Within DFT-HSE06, an In_Al center in β-dialuminium titanium pentaoxide (1 in 12) is found to have a lattice constant a of 3.599 Å, a lattice constant b of 9.460 Å, a lattice constant c of 9.776 Å, a mean distance from the doped site to its 6 nearest neighbours of 2.115 Å and a change in volume per atom of 2.972 %.